DFT results

- Mg3Pd2Pt2 in C2/m: r²SCAN Fermi-level density of states 0.37 per eV per atom